Calculated properties

At the rev-vdW-DF2 level, rhombohedral Sc2STe2 [R-3m, no. 166] ((0001) biaxial strain, ε = +0.8%) shows a density of states N(E) averaged over approximately EF ± 0.2 eV of 0.166 states/eV per atom, an energy difference ΔE with respect to the unstrained lattice of 0.719 meV/atom and an average in-plane stress (tensile positive) of 0.699 GPa.
According to LDA (VWN), tetragonal S [I4/mmm, no. 139] has a density of states N(E) averaged over approximately EF ± 0.2 eV of 0.328 states/eV per atom and an average Fermi velocity of 8.754 10⁵ m/s.